Computed values

BiCe3Te2 [P-3m1, #164] | r2SCAN+rVV10 | states at Fermi level with spin-orbit coupling: 0.88 per eV per atom
As2LaRh2 [C2/m, #12] | DFT-r2SCAN | field gradient Vzz (As): 14.8 ×10²¹ V/m² | field gradient's asymmetry (As): 0.23 | quadrupole coupling size (As): 112 MHz | highest NQR line (As): 56.3 MHz